Computed values

At the r2SCAN on HSE06 geometries level, Cd on Ga's site next to Mn on Ga's site in wurtzite GaN (P63mc) (charge -1, spin 2, about Cs symmetry, nucleus: Ga with 4 N at 1.90 to 1.96 Å, 3.2 Å from the atom with the most spin, mean of 2 alike) shows a ⁶⁹Ga quadrupolar coupling constant CQ of -9.50 MHz and a Voronoi atomic spin population ρ of 0.015 electrons.